ωB97X-D3(BJ) predicts that gaseous WMe5 (name: pentamethyltungsten) has a center-to-ligand d_min(W–C) of 2.085 Å, a longest W–C distance from the central atom to a ligand of 2.129 Å, a smallest C–W–C bond angle of 80 deg and a θ_max(C–W–C) of 134 deg.